According to HSE06-D3(BJ)//r²SCAN+rVV10 with a CCSD(T) cluster correction, the reaction SiH4(g) → SiH3* + H* (dissociative adsorption) at two bonded surface atoms (bare Si and bare Si) on H-terminated Si(110) except at the reaction site (1.25 nm² cell) (remark: not checked against measurements) has an adsorption energy before reaction (negative if bound) of -0.32 eV and a reaction energy (from the separated reactants to the product) of -2.35 eV.